DFT results

a-InGaZnO4 model prepared by cooling at 270 K/ps, In atom (bonded to 6 O at 2.08 to 2.53 Å), defect-free, melt-quenched sample 2 by HSE06 on r²SCAN geometries (remark: such values missed their lab check, which had only other elements; a learned potential made the glass) -> ¹¹⁵In nuclear quadrupole coupling constant (C_Q) -241 MHz
amorphous indium gallium zinc oxide with an atomic ratio of In:Ga:Zn = 3:1:2, In atom (bonded to 5 O; 3.30 Å from the defect) at an O vacancy holding two H (charge 0; as two H on metals; the missing O was bonded to 4 In; nearest metals In at 1.9 Å, In at 2.2 Å, In at 2.4 Å, In at 2.4 Å and Ga at 3.4 Å) by HSE06 on r²SCAN geometries (remark: such values missed their lab check, which had only other elements; a learned potential made the glass) -> ¹¹⁵In nuclear quadrupole coupling constant (C_Q) -127 MHz
amorphous indium gallium zinc oxide with an atomic ratio of In:Ga:Zn = 2:1:1, In atom (bonded to 5 O at 2.08 to 2.29 Å), defect-free, melt-quenched sample 3 by HSE06 on r²SCAN geometries (remark: such values missed their lab check, which had only other elements; a learned potential made the glass) -> ¹¹⁵In nuclear quadrupole coupling constant (C_Q) -240 MHz
amorphous indium gallium zinc oxide with an atomic ratio of In:Ga:Zn = 2:2:1, In atom (with a share of the trapped electrons; neighbours O at 2.19, 2.28, 2.39 and 2.47 Å; nearest metal In at 2.80 Å; 2.52 Å from the defect) at interstitial H (charge -1; as a hydroxyl; nearest metals Zn at 2.2 Å, In at 2.5 Å, In at 2.6 Å, Ga at 2.7 Å and Zn at 2.7 Å) by LAK on r²SCAN geometries (remark: such values missed their lab check, which had only other elements; a learned potential made the glass; metals trap two of the electrons, and in HSE06 such forms are almost never as stable as charge +1; includes a lasting rearrangement of the glass; the sign means little, as η is near 1) -> ¹¹⁵In nuclear quadrupole coupling constant (C_Q) 278 MHz, quadrupolar asymmetry 0.96
amorphous-phase In2O3, In atom (bonded to 6 O at 2.11 to 2.48 Å), defect-free, melt-quenched sample 2 by r²SCAN (remark: such values missed their lab check, which had only other elements; a learned potential made the glass) -> ¹¹⁵In nuclear quadrupole coupling constant (C_Q) 267 MHz, quadrupolar asymmetry 0.37
amorphous In-Zn oxide (In:Zn = 1:1), In atom (bonded to 5 O; 3.89 Å from the defect) at an O vacancy (charge 0; the missing O was bonded to 1 In and 3 Zn; nearest metals Zn at 1.4 Å, Zn at 1.8 Å, Zn at 1.9 Å, In at 2.3 Å and Zn at 3.0 Å) by LAK on r²SCAN geometries (remark: such values missed their lab check, which had only other elements; a learned potential made the glass) -> ¹¹⁵In nuclear quadrupole coupling constant (C_Q) -315 MHz
amorphous indium gallium zinc oxide with an atomic ratio of In:Ga:Zn = 4:2:3, In atom (bonded to 5 O; 3.50 Å from the defect) at interstitial H (charge -1; as a hydroxyl; nearest metals In at 2.6 Å, In at 2.7 Å, In at 3.0 Å, Zn at 3.0 Å and In at 3.2 Å) by r²SCAN (remark: such values missed their lab check, which had only other elements; a learned potential made the glass; metals trap two of the electrons, and in HSE06 such forms are almost never as stable as charge +1) -> ¹¹⁵In nuclear quadrupole coupling constant (C_Q) 312 MHz, quadrupolar asymmetry 0.62
amorphous In-Ga-Zn oxide (In:Ga:Zn = 3:1:1), In atom (bonded to 5 O at 2.09 to 2.18 Å), defect-free, quenched sample 3 by r²SCAN (remark: such values missed their lab check, which had only other elements; a learned potential made the glass) -> ¹¹⁵In nuclear quadrupole coupling constant (C_Q) 140 MHz, quadrupolar asymmetry 0.30